Computed values

At the r2SCAN + transition-state theory with r2SCAN vibrations level, monoclinic Mo₃Al₈ in #12 (Mo-rich by 0.2 at.%, β = 101°) (remark: this method missed its lab check on diffusion in compounds; a lower path may exist) shows a local Arrhenius slope −kB ∂ln D/∂(1/T) at 300 °C for net-transport, non-tracer D of whole formula units along c of 2.88 eV, a log10 of the mass-transport (not tracer) diffusion coefficient of whole formula units in cm²/s at 100 °C along the c axis of -43.0, a log10 of the mass-transport (not tracer) diffusion coefficient of whole formula units in cm²/s at 300 °C along the c axis of -29.4, a log10 of the mass-transport (not tracer) diffusion coefficient of whole formula units in cm²/s at 400 °C along the c axis of -25.7, a pre-exponential factor of the net-transport (non-tracer) diffusion coefficient of whole formula units along the c axis of 7e-05 cm²/s and a diffusional activation volume, net transport of stoichiometric formula units rather than tracer, c direction of 0.80 atomic volumes.

At the r2SCAN with a full core hole level, a random O atom in non-crystalline In–Ga–Zn oxide with [In]:[Ga]:[Zn] = 5:1:6 (pristine structure) (remark: such values missed their lab check; a learned potential made the glass) shows an average O K-edge XAS onset for the 5 atoms with 1 In and 3 Zn nearest neighbors (σ_abs = 0.25 Mb, 1 eV broadening, calibrated against the measured peak of ZnO) of 531.92 eV, a centroid of the O K-edge X-ray absorption spectrum between 528 and 548 eV, broadened by 1 eV, aligned to the experimental peak of ZnO and averaged over 32 sites of 538.41 eV, a centre of gravity of the oxygen K-edge X-ray absorption from 528 to 548 eV, with 1 eV broadening and the energy scale set by the measured ZnO peak, smallest of 32 site values of 537.94 eV, an O K-edge absorption centroid (528–548 eV, 1 eV broadening, calibrated to the measured ZnO peak, maximum over 32 sites) of 538.84 eV, a 1-standard-deviation spread in the center of gravity of the O K-edge absorption spectrum over 32 sites of 0.24 eV and an O K-edge XAS centroid (528–548 eV, 1 eV broadening, calibrated to the measured ZnO peak), averaged over the 5 sites bonded to 2 In and 2 Zn of 538.37 eV.

According to ωB97M-V/SMD//B3LYP-D4, the aqueous cleavage of the Sn-O bond of Sn(OH)3-OSi(OH)3 (a cluster model of a silicate of Sn) by H3PO4 (3 further explicit waters, etchant at 1 mol/L, a path on which the metal first binds the new group) (remark: this method missed its lab check; includes the metal's uptake of water; the metal may hold too few waters; forms with a further bridge, which can be much lower, were left out) has an electronic energy change on forming the reactant complex from the isolated reactants of -110.2 kJ mol⁻¹, a ΔE_elec of TS1 (Sn-O formation) vs. separated reactants of -89.6 kJ mol⁻¹, a first-intermediate electronic energy (after the metal binds a new group other than water, before bond cleavage) referenced to the reactants at infinite separation of -160.4 kJ mol⁻¹, a ΔE(TS2, 2 H transfers) relative to separated reactants of -118.1 kJ mol⁻¹, an Eel(INT2) − Eel(separated reactants) with the bond intact and a new non-H2O ligand on the metal of -125.9 kJ mol⁻¹ and an electronic energy of the post-reaction complex with respect to the separated reactants of -135.1 kJ mol⁻¹.

At the ωB97M-V/SMD//B3LYP-D4 with no outer waters level, the aqueous equilibrium [In(H2O)6]³⁺ + C2H2N3⁻ ⇌ [In(C2H3N3)(OH)(H2O)4]²⁺ + H2O (ligand, in any protonation state: 1,2,4-triazole) (remark: this method missed its lab check; the method's mean absolute error on like measurements is 8.1 log units) shows a log10 of the stability constant at 25 °C of 16.5 and a standard Gibbs energy of reaction (ΔrG°) at 25 °C of -94.2 kJ mol⁻¹.

According to PBEsol, a 2-atom manganese nucleus on the clean monoclinic HfO₂(-111) surface (most stable cluster geometry obtained, surface reaction not included) (remark: the same calculation in r2SCAN+rVV10 missed its lab check; rests on an intact structure that is metastable against reacting with the surface) has an Eb/n relative to isolated adatoms (positive = attractive) of 0.44 eV and an E_detach (one atom to an isolated adatom) of 0.87 eV.

At the r2SCAN with HSE06 band edges level, ruthenium incorporated on the cadmium sublattice in hawleyite (CdS) (best-case growth conditions for incorporation, μ_Ru = 0 eV and μ_Cd = -0.56 eV with the elemental standard states as zero) (remark: not checked against measurements) shows a charge-state +2 formation energy (EF at the VB maximum) of 0.27 eV, a charge-state +1 formation energy (EF at the VB maximum) of 1.11 eV, a charge-state 0 formation energy (EF at the VB maximum) of 2.47 eV, a charge-state -1 formation energy (EF at the VB maximum) of 4.68 eV and a defect formation energy at mid-gap of 2.17 eV.

At the PW6B95-D3(BJ)//ωB97X-D3(BJ) level, the gas-phase oxidative addition RhCl3 + SiH4 → RhH(SiH3)Cl3 (remark: the same calculation in ωB97M-V missed its lab check on transition metals' reaction enthalpies; a ground state's spin is unsure; a species has a lower, rearranged form; the bond is only partly broken in the product) shows a ΔH of reaction at 298 K of -70.3 kJ mol⁻¹.

According to HSE06 on r2SCAN+rVV10 geometries, charge-compensated Zn-doped tetragonal Hf₀.₅Zr₀.₅O₂ (P42/nmc) with Zn on 3.12% of cation sites and vacancies on 1.56% of O sites (epitaxial constraint: polar phase (001), biaxial strain -2%, orientation of lowest energy for this phase, 1 SQS, Zr₁₆Hf₁₅ZnO₆₃) (remark: not checked against measurements) has a computed bandgap energy (counting any defect levels) of 5.6 eV.

According to HSE06 on r2SCAN+rVV10 geometries, cobalt-doped ZrO₂, monoclinic P21/c polymorph, 6.25% cation-site substitution, 3.12% of O sites vacant as compensation (no applied stress, one SQS realization with cell contents Zr₃₀Co₂O₆₂) (remark: not checked against measurements) has a computed bandgap energy (counting any defect levels) of 4.3 eV.

At the r²SCAN level, an In atom (neighbours O at 2.11, 2.18, 2.18, 2.22, 2.23 and 2.26 Å; nearest metal Ga at 3.06 Å; 4.13 Å from the defect) at interstitial H (charge 0; as H on metal; nearest metals Zn at 1.7 Å, Zn at 1.9 Å, Zn at 2.7 Å, In at 2.8 Å and Zn at 2.8 Å) in non-crystalline In–Ga–Zn oxide with [In]:[Ga]:[Zn] = 1:3:2 (remark: a learned potential made the glass; this form is never the stable one in HSE06) shows a site-projected s spin magnetisation (PAW sphere) of -0.001 electrons, a np↑ − np↓ within the atomic PAW sphere of 0.000 electrons and a d component of the site-projected spin magnetisation (PAW sphere) of 0.001 electrons.

According to B2GP-PLYP-D3(BJ)//ωB97X-D3(BJ), the gas-phase dissociative electron attachment e⁻ + CoCp(OH2) → CoCp⁻ + H2O (remark: not checked against measurements; a structure keeps a stray imaginary mode) has a thermochemical onset at 0 K of 0.08 eV.

According to r2SCAN-D4//ωB97X-D3(BJ), the gas-phase dissociative ionization e⁻ + RhCp(NCMe) → Rh(NCMe) + Cp⁺ + 2 e⁻ (NCMe: acetonitrile) (remark: not checked against measurements) has a thermochemical onset at 0 K of 11.33 eV.

At the HSE06 (relaxed in HSE06) level, O-site N in amorphous In-Zn mixed oxide ([In]:[Zn] = 1:3) (site: O, original coordination: 4 Zn (1.96, 1.96, 2.00, 2.05 Å)) (remark: a learned potential made the glass; not checked against measurements, and a related check on crystals missed; one site in one model) shows a (+1/0) charge transition level below the CBM of 1.14 eV, a (0/-1) charge transition level below the CBM of 0.82 eV, a (+1/-1) charge transition level above the VBM of 1.19 eV, a (+1/0) charge transition level above the VBM of 1.04 eV and a (0/-1) charge transition level above the VBM of 1.35 eV.

According to r2SCAN+rVV10//rev-vdW-DF2, the surface reaction Al(CH₃)₃F* + TiF₃* → Al(CH₃)₂F* + Ti(CH₃)F₃* on the Al-terminated γ-TiAl(110) surface (remark: this method puts whole depositions too far uphill; the energy of spin polarization is rev-vdW-DF2's; the slab's lower magnetic state isn't used) has a ΔrE for separately adsorbed species of -1.29 eV.

According to rev-vdW-DF2//r2SCAN+rVV10, the reaction FC6H4NH2 → C6H5FN* + H* (by N-H scission, opening one of the surface's Si-O bonds) on amorphous SiO₂ surface bearing 4.1 OH groups per nm² (supercell area of 1.45 nm²) (remark: r2SCAN+rVV10 missed its lab check on barriers; one patch of a glass that a learned potential made; the slab has a lower form) has a ΔE‡ (from the adsorbed state) of 1.81 eV and an ETS − E(separated reactants) of 0.74 eV.

According to r²SCAN, an O atom (bonded to 4 In; 3.84 Å from the defect) at interstitial H (charge -1; as a hydroxyl; nearest metals In at 2.6 Å, In at 2.6 Å, In at 2.8 Å, In at 2.9 Å and In at 3.0 Å) in non-crystalline In–Ga–Zn oxide with [In]:[Ga]:[Zn] = 10:1:1 (remark: not checked against measurements; a learned potential made the glass; it may ionize in a larger cell; metals trap two of the electrons, and in HSE06 such forms are almost never as stable as charge +1; includes a lasting rearrangement of the glass; without the cell's charged background, about 0.2 eV higher per unit of positive charge; with the core hole its sign may differ) has an initial-state ΔBE(O 1s) vs. the O mean in the defect-free film of 0.70 eV and an initial-state contribution to the O 1s binding energy shift, referenced to the same atom with no defect present of 0.25 eV.

At the B2GP-PLYP-D3(BJ)//ωB97X-D3(BJ) level, F-atom loss on electron ionization of gaseous TeF₅ (products: TeF₄⁺ + F + 2 e⁻) (remark: not checked against measurements) shows a thermochemical onset at 0 K of 13.88 eV.

According to ωB97X-D3(BJ), the saddle point for the gas-phase GeCl₄ + SiH₄ → GeCl₃SiH₃ + HCl silylation reaction (on the singlet surface) has a length of the forming H–Cl bond of 1.71 Å and a forming-bond H-Cl Mayer BO of 0.30.

According to LAK on r2SCAN geometries, an In atom (bonded to 6 O at 2.12 to 2.33 Å) in amorphous In-Zn-O with In:Zn = 1:1 (pristine structure from quench run 1) (remark: such values missed their lab check, which had only other elements; a learned potential made the glass) has an indium-115 quadrupolar coupling C_Q of 205 MHz.

According to r2SCAN+rVV10//rev-vdW-DF2, CH₂NH* → CH₂* + NH* on N/Ti-terminated TiN(100) (remark: not checked against measurements) has a ΔrE for separately adsorbed species of 0.94 eV.

According to r2SCAN+rVV10, the band of the antisymmetric N-H stretch of hydrogen-bonded NH2 bonded to Si (one mode per cell) at the reacting site after the step N-H* + Hf(NEtMe)4 → N-Hf(NEtMe)3* + HNEtMe on β-Si3N4(0001) with 6.0 NH2 and 6.0 NH per nm² (1.5 nm² cell) (remark: such values missed their lab check in r2SCAN+rVV10; the product may have lower forms; rough for a hydrogen-bonded group) has an anharmonic wavenumber estimated from a Morse potential of 3405 cm-1.

According to rev-vdW-DF2, Al(CH3O) adsorbed on Al-terminated Al3Ta(110) has a net Bader charge of the adsorbate of -0.33 e, a work function change upon adsorption at one adsorbate per 1.4 nm² of -0.34 eV and a harmonic ν_max of the adsorbate of 3024 cm-1.

At the HSE06 level, substitutional hydrogen on an oxygen site, H_O, in amorphous indium gallium zinc oxide (In:Ga:Zn = 1:1:2) (3-site average, local environment 1 In + 2 Zn) (remark: a learned potential made the glass; not checked against measurements; the RPA puts such levels lower in energy; some of its traps are shallow in r2SCAN, and may ionise in a larger cell) shows a (+1/-1) charge transition level below the CBM of -0.37 eV and a position of the +1/-1 charge-state transition below the conduction band bottom, once each charge state has taken any downhill hop of -0.42 eV.

At the RPBE-D3//r2SCAN+rVV10 level, Cr(CO)₆ on fluorinated alpha-Al₂O₃(0001) with 15.3 bridge-bonded F per nm² (adsorbed as the whole molecule, 0.73 per square nanometre) (remark: not checked against measurements) shows an adsorption energy, defined as E(adsorbate/surface) − E(surface) − E(free adsorbate) of -0.37 eV.

At the rev-vdW-DF2 level, the dissociation of BOC(CH₃)(CHC(CH₃)(O))* into acac* and B* on Rh(211) (acac: acetylacetonate) (remark: not checked against measurements) shows a ΔrE for separately adsorbed species of 0.46 eV.

At the HSE06 level, a single O₂ molecule in an interstitial position in amorphous 5:1 In-Zn oxide (at a site beside a void where it rests at charge 0 as a triplet O2 molecule, with O bonded to In at 2.64 Å, and O bonded to In at 2.47 Å) (remark: a learned potential made the glass; not checked against measurements, and a related check on crystals missed; one site in one model; includes a lasting rearrangement of the glass) shows a (0/-2) charge transition level below the CBM of 0.23 eV and a (-1/-2) charge transition level below the CBM of -0.10 eV.

At the PBE0-D3(BJ)/SMD//B3LYP-D4 level, the aqueous cleavage of the Si-N bond of Si(NH2)3-NHSi(OH)3 (a cluster model of silicon nitride) by water (3 further explicit waters, in pure water, associative path) (remark: this method missed its lab check) shows a free energy of the pre-reaction complex with respect to the isolated reactants at 25 °C of -2.6 kJ mol⁻¹, a free energy of TS1 (Si–O formation with H transfer) relative to the isolated reactants at 25 °C of 46.3 kJ mol⁻¹, a relative Gibbs energy of intermediate 1 (adduct, 25 °C, separated reactants = 0) of -11.5 kJ mol⁻¹, a ΔG(separated reactants → TS2) at 25 °C (H transfer) of 22.8 kJ mol⁻¹, a ΔG of the second intermediate vs. separated reactants (adduct, 25 °C) of -12.0 kJ mol⁻¹ and a Gibbs free energy change for forming the third intermediate (adduct) from the isolated reactants at 25 °C of 10.0 kJ mol⁻¹.

According to r2SCAN+rVV10, polar o-Hf₀.₅Zr₀.₅O₂ with 9.38% of the cations replaced by Ge (no applied stress, one SQS realization with cell contents Zr₁₅Hf₁₄Ge₃O₆₄) (remark: not checked against measurements) has a lattice constant a of 5.290 Å, a b-axis lattice constant of 4.999 Å and a lattice constant c of 5.049 Å.

According to LAK ΔSCF on r2SCAN geometries, an In atom (neighbours O at 2.04, 2.08, 2.08 and 2.09 Å; nearest metal In at 3.12 Å; 2.55 Å from the defect) at interstitial H (charge +1; as a hydroxyl; nearest metals Zn at 2.4 Å, In at 2.6 Å, Ga at 2.6 Å, In at 2.8 Å and In at 2.9 Å) in a-InGaZnO₄ model prepared by cooling at 270 K/ps (remark: not checked against measurements; a learned potential made the glass; without the cell's charged background, about 0.2 eV higher per unit of positive charge) has an EB(In 3d) − ⟨EB(In 3d, defect-free film)⟩ of 0.46 eV.

At the HSE06 level, O_i in the interfacial region of SiO₂ on Si(110) (bonded to 3 Si (charge +2) or 2 Si (charge 0), 0.3 Å into Si from interface 1) (remark: one site in one model; a metastable level; its depth differs with its charge; this method missed its lab check; includes rebonding) shows a ΔQ (+2/+1) of 5.7 amu^½ Å.

According to transition-state theory on HSE06-D3(BJ)//r2SCAN+rVV10, SiCl4 adsorbed on H/Si(100)-(2×1) at one H per dimer atom (supercell area of 1.18 nm²) (remark: not checked against measurements) has a log10(k_des/s⁻¹) for molecular desorption at 150 °C of 11.5, a log10(k_des/s⁻¹) for molecular desorption at 250 °C of 12.3, a log10(k_des/s⁻¹) for molecular desorption at 350 °C of 12.8 and a log10(k_des/s⁻¹) for molecular desorption at 450 °C of 13.2.

According to ωB97M-V//ωB97X-D3(BJ), gaseous IrBr (name: iridium monobromide) (remark: the singlet is spin-contaminated, so the true gap is probably about twice this) has an E(singlet) − E(triplet) of 0.36 eV.